Calculated properties

We ran r2SCAN on r2SCAN+rVV10 geometries on a C atom (bonded to 2 H, C and Al; C-C 1.54 Å, C-Al 1.98 Å) of intact adsorbed Al(iBu)3 on OH-terminated α-cristobalite SiO₂(101) bearing 4.9 single Si–OH groups per square nanometer (adsorbed at a surface density of 0.61 × 10¹⁴ per cm²) and found that its Bader charge of C (ground state) is -0.65 e, its Bader charge of C (with the core hole, counting its charge) is -1.31 e and its adsorbate's gain of Bader electrons with the core hole (which overstates the charge transfer) is 0.06.